Simulation summary

* Pt_3/Si(100)-p(2×2), clean, asymmetric dimers, lowest-energy isomer located, incl. any surface reaction: GGA-PBEsol (remark: the same calculation in r2SCAN+rVV10 missed its lab check; an atom lies within the surface; it reacts with the surface, and a lower structure may well be missing) binding energy per atom against isolated adatoms (positive if bound) 0.74 eV
* a 6-atom Mn cluster on TiN(111), with a full layer of NH in the places of the next N, lowest form found, unreacted with the surface: RPBE (remark: the same calculation in r2SCAN+rVV10 missed its lab check; a larger cell may hold a lower, longer shape; rests on an intact structure that is metastable against reacting with the surface; an idealized termination) binding energy per atom against isolated adatoms (positive if bound) 0.17 eV, energy to detach one atom as an isolated adatom 0.64 eV, binding energy per atom against free atoms (positive if bound) 1.71 eV, energy to split into adsorbed clusters of 4 and 2 atoms 0.12 eV, energy to split into adsorbed clusters of 3 and 3 atoms 0.33 eV